| Formula | Space group | System | Functional | Remark | Result |
|---|---|---|---|---|---|
| TiMoAlC | P-3m1 | - | DFT (r2SCAN) | - | density of states within about 0.2 eV of the Fermi level 0.287 states/eV per atom |
| ordered Nb0.5Ta0.5 | Cmmm | (100) slab, 9.8 Å film | DFT-PBE | - | density of states within about 0.2 eV of the Fermi level 0.893 states/eV per atom |
| MgAg | Pm-3m | (110) surface, 11.4 Å film | DFT (LDA) | doubtful | density of states within about 0.2 eV of the Fermi level 0.306 states/eV per atom |
| TaSiC2 | P63mc | (11-20) surface, 6.4 Å film | DFT-PBEsol | - | density of states within about 0.2 eV of the Fermi level 0.265 states/eV per atom |
| layered LiMoO2 | R-3m | - | DFT-PBEsol | - | density of states within about 0.2 eV of the Fermi level 0.241 states/eV per atom; mean Fermi velocity 6.639 10⁵ m/s |
| Ni2Cu2Al3 | C2/m | (001) slab, 5.9 Å film | DFT-PBE | - | density of states within about 0.2 eV of the Fermi level 0.527 states/eV per atom |
| L10 TiGa | P4/mmm | (101) surface, 9.1 Å film | DFT-PBEsol | - | density of states within about 0.2 eV of the Fermi level 1.061 states/eV per atom |
| IrCo | R-3m | (11-20) slab, 5.2 Å film | DFT (LDA) | - | density of states within about 0.2 eV of the Fermi level 1.493 states/eV per atom; spin polarisation near the Fermi level -23.52 %; largest spin moment on one atom 1.478 μB |
| ReSSe | R3m | sheet, 5 layers | DFT (LDA) | - | density of states within about 0.2 eV of the Fermi level 0.689 states/eV per atom |
| ordered Hf0.5Ti0.5N | P4/mmm | (110) slab, 8.8 Å film | DFT-PBEsol | - | density of states within about 0.2 eV of the Fermi level 0.457 states/eV per atom |
| W3Mo4 | C2/m | (110) slab, 12.9 Å film | optB88-vdW | - | density of states within about 0.2 eV of the Fermi level 0.740 states/eV per atom |
| VWCN | R3m | (11-20) slab, 9.0 Å film | r2SCAN+rVV10 | - | density of states within about 0.2 eV of the Fermi level 0.530 states/eV per atom |
| CrFeRh2 | Pmmm | - | DFT (LDA) | doubtful | density of states within about 0.2 eV of the Fermi level 1.012 states/eV per atom; mean Fermi velocity 3.294 10⁵ m/s; spin polarisation near the Fermi level 1.04 %; largest spin moment on one atom 2.255 μB |
| hcp sodium | - | (0001) slab, 12.4 Å film | DFT-PBEsol | - | density of states within about 0.2 eV of the Fermi level 0.499 states/eV per atom |
| fcc copper | - | (111) slab, 16.5 Å film | DFT (LDA) | - | density of states within about 0.2 eV of the Fermi level 0.307 states/eV per atom |
| PbSnSe2Te | R3m | - | rev-vdW-DF2 | - | density of states within about 0.2 eV of the Fermi level 0.345 states/eV per atom |
| ScIn3 | - | (111) thin film, about 13 Å thick | DFT-PBE | - | density of states within about 0.2 eV of the Fermi level 0.547 states/eV per atom |
| TaRu3 | Pm-3m | - | WC | - | density of states within about 0.2 eV of the Fermi level 1.131 states/eV per atom; mean Fermi velocity 4.774 10⁵ m/s |
| Ru2FeSn | Fm-3m | (110) surface, 6.5 Å film | DFT-PBEsol | - | density of states within about 0.2 eV of the Fermi level 1.069 states/eV per atom; spin polarisation near the Fermi level 11.55 %; largest spin moment on one atom 2.922 μB |
| tetragonal molybdenum disilicide | - | (001) slab, 15.7 Å film | DFT-PBEsol | - | density of states within about 0.2 eV of the Fermi level 0.253 states/eV per atom |
| HfTi2 | C2/m | (110) slab, 5.7 Å film | DFT-PBE | - | density of states within about 0.2 eV of the Fermi level 1.208 states/eV per atom |
| VTaC2 | - | (11-20) film, about 9 Å thick ({110} on the underlying cubic axes), with Hf for the outermost V | DFT-PBE | - | density of states within about 0.2 eV of the Fermi level 0.481 states/eV per atom |
| Ni | - | (11-20) film, about 8 Å thick | DFT (LDA) | - | density of states within about 0.2 eV of the Fermi level 1.905 states/eV per atom; spin polarisation near the Fermi level -83.21 %; largest spin moment on one atom 0.779 μB |
| HfTa2C3 | Immm | (001) surface, 19.2 Å film | DFT (r2SCAN) | - | density of states within about 0.2 eV of the Fermi level 0.258 states/eV per atom |
| hexagonal close-packed rhenium | - | (11-20) slab, 8.3 Å film | r2SCAN+SOC | - | density of states within about 0.2 eV of the Fermi level 0.736 states/eV per atom |
| HfIrSi2 | Pmn21 | (100) slab, 4.0 Å film | revPBE | - | density of states within about 0.2 eV of the Fermi level 0.604 states/eV per atom |
| LaIrSi3 | I4mm | - | DFT-PBE | - | density of states within about 0.2 eV of the Fermi level 0.332 states/eV per atom |
| W2MoN3 | P-6m2 | (11-20) slab, 8.5 Å film | DFT-PBEsol | - | density of states within about 0.2 eV of the Fermi level 0.530 states/eV per atom |
| NbWSi4 | C2/m | (100) slab, 4.0 Å film | DFT-PBE | - | density of states within about 0.2 eV of the Fermi level 0.919 states/eV per atom |
| Ti3CN2 | Immm | - | DFT-PBEsol | - | density of states within about 0.2 eV of the Fermi level 0.350 states/eV per atom |
| ZrTi2N3 | P-3m1 | (10-10) slab, 8.0 Å film | WC | - | density of states within about 0.2 eV of the Fermi level 0.538 states/eV per atom |
| Co3NiCu2 | C2/m | (100) slab, 4.1 Å film | DFT-PBE | - | density of states within about 0.2 eV of the Fermi level 1.312 states/eV per atom; spin polarisation near the Fermi level -77.89 %; largest spin moment on one atom 1.876 μB |